Computed values

Task: estimate the DFT-r2SCAN result for La12MgNi6 (Im-3).
Answer: number of electrons in occupied 5d states per La atom 2.3, E_F-referenced center of mass of the occupied La 5d partial DOS -1.51 eV, number of electrons in occupied 4f states per La atom 0.2, E_F-referenced center of mass of the occupied La 4f partial DOS -1.40 eV, number of electrons in occupied 3d states per Ni atom 8.8 and E_F-referenced center of mass of the occupied Ni 3d partial DOS -2.10 eV